Within PBEsol, a (110)-oriented surface of orthorhombic CsKAgSb (space group Ama2, No. 40) (slab thickness = 12.8 Å) is found to have a conduction band minimum below the vacuum level of 2.71 eV.
Ge incorporated on the Ga sublattice (site 6 of 6) in monoclinic Ga6AlP2As5 (space group Cm, No. 8) (substituted fraction x = 1/12) was studied in LDA (remark: doubtful: it includes the strain energy of another functional's geometry), where its substitution energy E_sub equals 1.35 eV.
Within r2SCAN+SOC, a neutral Mg vacancy (8-fold site) in trigonal Mg3Pd4Al2 (space group P-3m1, No. 164) (36 atoms per supercell) is found to have an electronic density of states near the Fermi level (within about 0.4 eV) of 0.374 states/eV per atom.
Au incorporated on the Zr sublattice in Ruddlesden-Popper Ba2ZrO4 (space group I4/mmm, No. 139) (substituted fraction x = 1/5) was studied in mTASK, where its net magnetic moment of the simulation cell (spin only) equals 1 μ_B and its largest local magnetic moment (spin contribution) equals 0.412 μ_B.